First-principles data

We ran DFT (LDA) on O6 Sn1 Sr2 Ti1 (I4/m) and found that its theoretical smallest direct gap is 3.046 eV.